At the r²SCAN+U+rVV10 level, Fe2Bi2O5 (I4/mmm, No. 139) shows a volume per atom of 14 Å3/atom.
According to HSE06, CaCl2F8 (P4/mcc, No. 124) has a theoretical smallest valence-to-conduction band separation at the same k-point of 5.44 eV.
According to r²SCAN+rVV10, Mo2PtCuS6 (R-3m, No. 166) has a volume per atom of 17 Å3/atom.
At the r2SCAN level, Be8Ni8Cr14UO40 (P2/m) shows a shear modulus of 83 GPa and an elastic modulus of 219 GPa.
At the r2SCAN level, SnMn2Ge (Pmmn, No. 59) shows a ΔEf of -0.1 eV per atom.
According to r2SCAN, ZrK2Rb2Po4 (P2_1/c, No. 14) has a ΔEf of -1.0 eV per atom.
At the r2SCAN level, the (001) surface of OsB (I41md) shows a specific surface energy of 2.8 J m-2.
According to r2SCAN, the BeLi6I8(311) surface (Fm-3m, No. 225) (remark: perhaps lowered by a distortion) has a specific surface energy of 0.1 J m-2.
According to r²SCAN+DMFT at 600 K with a fixed double counting, paramagnetic, V2CuS4 (Fd-3m, No. 227) (double counting: fixed, bands: r2scan, kelvin: 600) has a theoretical paramagnetic-phase band gap from dynamical mean-field theory of 0.0 eV, a maximum single-axis long-lived local moment of the paramagnetic phase from DMFT of 0.85 μB and a largest single-axis instantaneous local moment from dynamical mean-field theory of 1.97 μB. When V2CuS4 (spinel, Fd-3m) is measured, the band gap is 0 eV (a metal, no gap).
According to r²SCAN+rVV10, the (01-12) surface of NaScTe2 (P-3m1) has a valence band maximum below the vacuum level of 4.6 eV.
At the r2SCAN level, PtRhCo6 (Fm-3m, No. 225) shows a min(E_non-FM) − EFM of 156 meV per magnetic atom.
At the r²SCAN+rVV10 level, FeSc2TaS6 (C2/m) shows a volume per atom of 21 Å3/atom.
According to r²SCAN+rVV10, Ni3WP4 (P2_1/m, No. 11) has a theoretical VBM–CBM gap of 0.0 eV.
According to r2SCAN, KCN (C2, No. 5) has a calculated density of 1.97 g cm⁻³, an energy above the convex hull of competing phases of 134 meV per atom and an E_coh of 4.78 eV per atom. Experiment gives KCN (cubic, Fm-3m) a density of 1.52 g/cm³ (298 K).
At the r²SCAN+rVV10 level, IrHfPtO6 (Pmn2_1, No. 31) (remark: the magnetic order is undecided) shows a magnetic moment per atom of 0.0 μB per atom.
According to r2SCAN, IrCo19Y4 (Immm, No. 71) has a calculated density of 8.21 g cm⁻³, an energy above the convex hull of competing phases of 43 meV per atom, an E_coh of 4.84 eV per atom and a D(EF) of 0.86 per eV per atom.